Computed values

- Fe6AlGe [P-6m2], spins alternating (0001) planes: optPBE-vdW total magnetic moment per atom 0.02 Bohr magnetons per atom
- CaMnRuSi$_2$ [#119], spins up-up-down: DFT (LDA) total magnetic moment per atom 0.16 Bohr magnetons per atom